Calculations on a vacant aluminum site (Va_Al) in alpha-aluminium oxide (R-3c, No. 167) (charge -2, spin 1/2, about C1 symmetry, nucleus: O with 4 Al at 1.86 to 2.04 Å, 2.5 Å from the atom with the most spin) with PBEsol on HSE06 geometries (remark: the sign means little, as η is near 1) yield a ¹⁷O quadrupolar coupling constant C_Q of -0.97 MHz.

With r²SCAN on HSE06 geometries, we obtain for Co on Hf's site in monoclinic HfO2 (P21/c) (charge -2, spin 3/2, about C1 symmetry, nucleus: O with 3 Hf at 2.09 to 2.17 Å and 1 Co at 2.29 Å, 2.29 Å from the atom with the most spin) a ¹⁷O quadrupolar coupling constant C_Q of -0.93 MHz and a spin-up minus spin-down electron count in the atom's Voronoi cell of 0.026 electrons.